Crystal, Space group, Theory, Wavenumber of the lowest-lying optical phonon at the Brillouin zone centre (negative if imaginary) [1/cm]
LaAgIn2, R3m, PET-OMAD-S (machine-learned potential), 74.62